Computed values

1. CN2Ti3 (P-3m1): GFN1-xTB (tight binding) C44 107.3 GPa, ν (Hill average) 0.300, longitudinal wave velocity of the polycrystalline aggregate 8.559 km s⁻¹, polycrystalline transverse sound velocity 4.572 km s⁻¹, Debye temperature from elastic wave velocities 719.7 K
2. ordered Cs0.5K0.5SnI3 (P4/mmm): SevenNet-l3i5 (machine-learned potential) average volume per atom 49.2 A^3/atom
3. In2P3Tl (P3m1), +4.5% strain along [1-100], no Poisson relaxation: SevenNet-l3i5 (machine-learned potential) minimum optical phonon frequency ω_min at the Γ point (imaginary modes negative) 44.81 cm^-1
4. Sn3Ge3As8 (R-3m): r2SCAN+D3(BJ)-ATM bulk modulus 64 GPa
5. ordered KTa0.5Nb0.5O3 (P4/mmm), +4.5% axial strain in the [100] direction: PET-OMat-S (machine-learned potential) minimum optical phonon frequency ω_min at the Γ point (imaginary modes negative) -356.1 cm^-1
6. Cl2N2NbSb (R3m), +4.5% shear deformation between [1-100] and [0001]: r2SCAN+rVV10 energy relative to the unstrained structure 1.538 meV per atom, tangential stress 0.663 GPa
7. InGa3S4 (P3m1): PET-OMat-S+D3(BJ) (machine-learned potential) GH 20.58 GPa, E_Hill 51.03 GPa, C11 99.96 GPa, C12 28.11 GPa, C13 10.62 GPa, C33 36.58 GPa
8. Ba3Au2 (R-3), +2% biaxial strain in the (0001) plane: PBEsol εzz (z normal to the (0001) plane) -1.812 %
9. HfN3WZr (P3m1): SCAN mean density of states in a window of roughly ±0.2 eV centred on EF 0.403 states/eV per atom
10. KLaO6Ti2 (Pmm2), in the KLaHf2O6 lattice: PBE calculated electronic band gap 2.16 eV
11. MgO3Zn2 (P6_3mc): MACE-MPA-0 (machine-learned potential) GH 42.32 GPa, E_Hill 114.3 GPa, C11 192.8 GPa, C12 108.5 GPa, C13 91.05 GPa, C33 184.2 GPa
12. ordered PbHf0.5Ti0.5O3 (P4/mmm), 3 GPa: PBEsol volumetric strain -1.564 %